Calculated properties

Formula & Symmetry & Case & Method & Remark & Result & lab value \\
\hline
Mg2TiO4 & P4122 & (110) surface & DFT-r2SCAN & on (110), next to Mg and O & energy barrier for H2 dissociation from the molecularly adsorbed state (r²SCAN) 0.61 eV; DFT-r2SCAN reaction barrier for H2 dissociation starting from the free molecule and clean surface 0.475 eV; transition-state (TS) energy for H2 splitting at the r2SCAN level 0.48 eV & - \\
Dy2O3 & P-3m1 & - & DFT-HSE06 & 4f levels left out & calculated Eg^dir 5.93 eV & Dy2O3 (Ia-3): band gap 4.8 eV \\
Mn2Co2GeSi & Pmc21 & - & DFT-r2SCAN & - & minimum anti-site pair energy 0.03 eV & - \\
Fe7Co4Ga & P4/mmm & (100) face & DFT-r2SCAN & - & surface energy γ 2.51 J/m2 & - \\
BaPbTi2O6 & Amm2 & - & DFT-r2SCAN & - & high-frequency dielectric constant ε∞ (r2SCAN) 5.65 & - \\
MgCd7In16Br32 & C2/m & - & HSEsol & - & calculated electronic band gap Eg with SOC included 2.49 eV; D_calc 4.86 g/cm^3; decomposition energy (negative if stable) 16 meV per atom & - \\
LiAg3In & P21/m & - & DFT-r2SCAN & - & bulk modulus K 75 GPa & - \\
Sr3(AsO4)2 & R-3c & ISPIN = 1 & DFT-r2SCAN & - & calculated Eg^dir 5.02 eV & - \\
Bi2Pt2O7 pyrochlore & - & - & an optimally tuned hybrid (PBE-based) & - & optimally tuned short-range exact-exchange fraction 16.5 %; spatial spread of the Wannier orbital on which the hybrid functional is tuned 1.61 Å² & - \\
ZrBi2 & Pnnm & - & DFT-r2SCAN & - & shear modulus 42 GPa; Young's modulus E 106 GPa & - \\
BaCoTeO6 & P312 & - & r2SCANh & - & ΔHf -1.68 eV per atom & - \\
Ti2GaGe3 & Amm2 & (115) surface & DFT-r2SCAN & - & surface energy γ 1.38 J/m2 & - \\